When hexagonal lanthanum rhodium telluride (LaRhTe) (P63/mmc, no. 194) is calculated with r²SCAN, the mean interband ε2 from 800 to 2500 nm is 13.
When hexagonal Sc4SnC2Bi (P-6m2, no. 187) is calculated with r²SCAN, the mean interband ε2 from 800 to 2500 nm is 22.
We ran r²SCAN on tetragonal lanthanum rhodium gallium phosphide (LaRh2GaP) (P4/nmm, no. 129) and found that its mean interband ε2 from 800 to 2500 nm is 29.
When orthorhombic Sc-Ir-In compound Sc6IrIn5 (Immm, no. 71) is calculated with r²SCAN, the mean interband ε2 from 800 to 2500 nm is 33.
We ran r²SCAN on orthorhombic zirconium rhodium silicide (Zr2Rh3Si4) (Cmce, no. 64) and found that its mean interband ε2 from 800 to 2500 nm is 32.
We ran r²SCAN on orthorhombic V-Rh-Pt compound VRh3Pt2 (Cmmm, no. 65) and found that its mean interband ε2 from 800 to 2500 nm is 90.
When orthorhombic calcium germanide (Ca3Ge5) (Cmcm, no. 63) is calculated with r²SCAN, the mean interband ε2 from 800 to 2500 nm is 24.
When tetragonal Ru-Ir compound RuIr3 (I4/mmm, no. 139) is calculated with r²SCAN, the mean interband ε2 from 800 to 2500 nm is 46.
When orthorhombic Sr-Al compound Sr3Al8 (Immm, no. 71) is calculated with r²SCAN, the mean interband ε2 from 800 to 2500 nm is 22.
We ran r²SCAN on orthorhombic Pr-Pt compound PrPt (Pnma, no. 62) and found that its mean interband ε2 from 800 to 2500 nm is 31.
We ran r²SCAN on Ca3Ga2Al4 (C2/m) and found that its mean interband ε2 from 800 to 2500 nm is 31.
When tetragonal calcium silver germanide (Ca5Ag2Ge) (I4/mcm, no. 140) is calculated with r²SCAN, the mean interband ε2 from 800 to 2500 nm is 34.
When La2WC2 (P42/mnm) is calculated with r²SCAN, the mean interband ε2 from 800 to 2500 nm is 30.
When tetragonal Mg-Pd-Bi compound MgPd12Bi3 (P4/mmm, no. 123) is calculated with r²SCAN, the mean interband ε2 from 800 to 2500 nm is 46.
We ran r²SCAN on trigonal Li-Y-Rh compound LiY3Rh2 (P-3m1, no. 164) and found that its mean interband ε2 from 800 to 2500 nm is 32.
We ran r²SCAN on Zr3AuC2 (P63/mmc) and found that its mean interband ε2 from 800 to 2500 nm is 29.
We ran r²SCAN on tongbaite (Cr3C2) and found that its mean interband ε2 from 800 to 2500 nm is 39.
When Sc2C (P-3m1) is calculated with r²SCAN, the mean interband ε2 from 800 to 2500 nm is 15.
We ran r²SCAN on tetragonal Mg-Pt-Ag compound Mg2PtAg (P4/mmm, no. 123) and found that its mean interband ε2 from 800 to 2500 nm is 25.
When tetragonal Nb-Ni-Ga compound NbNi3Ga2 (P4/mmm, no. 123) is calculated with r²SCAN, the mean interband ε2 from 800 to 2500 nm is 22.
When tetragonal Mg-Pt-Zn compound MgPt9Zn2 (P4/mmm, no. 123) is calculated with r²SCAN, the mean interband ε2 from 800 to 2500 nm is 37.
When tetragonal Fe-Zn-Al compound FeZnAl2 (P4/mmm, no. 123) is calculated with r²SCAN, the mean interband ε2 from 800 to 2500 nm is 38.
We ran r²SCAN on orthorhombic vanadium molybdenum boride (V3Mo2B6) (Cmmm, no. 65) and found that its mean interband ε2 from 800 to 2500 nm is 43.
When Pd4Cu5 (Immm) is calculated with r²SCAN, the mean interband ε2 from 800 to 2500 nm is 31.